DFT results

WTi3O8 [Immm] by PBEsol (remark: doubtful) -> B0 234 GPa
Cd₂CaSbBr₃ [P4/mmm] by PBEsol -> B0 38 GPa
AuCuCs₂Cl₂Br₄ [I4/mmm] by PET-MAD-S 1.6+D3(BJ) (machine-learned potential) -> B0 18 GPa
VNbTa₃ [C2/m] by PBEsol -> B0 198 GPa
Ni₂CoPtSi₂ [P4mm] by PET-OMat-S (machine-learned potential) -> B0 201 GPa
ScAlCl6 [R3] by rev-vdW-DF2 -> B0 19 GPa
Ca₃PClIBr [Pmmm] by PBEsol+D3(BJ) -> B0 42 GPa
CdBa₂P₂ [Cmc2₁] by PBEsol -> B0 43 GPa
Ga₃PtRu₂ [P4/mmm] by PBEsol -> B0 216 GPa
CdTl₂Se₂ [Pbam] by PBEsol -> B0 17 GPa
CsNa2TaSe3S [Cm] by PBEsol -> B0 16 GPa
NiPd₂Ge₄ [R3̄m] by PET-OMat-S (machine-learned potential) -> B0 104 GPa